InGaZnO4 with an amorphous structure, Zn atom (bonded to 4 O; 3.99 Å from the defect) at interstitial H (charge -1; as a hydroxyl; nearest metals Zn at 2.4 Å, Ga at 2.4 Å, Zn at 2.5 Å, In at 2.7 Å and In at 2.8 Å) / HSE06 on r²SCAN geometries (remark: such values missed their lab check; a learned potential made the glass; metals trap two of the electrons, and in HSE06 such forms are almost never as stable as charge +1) / ⁶⁷Zn quadrupole coupling C_Q (eQV_zz/h) 12.0 MHz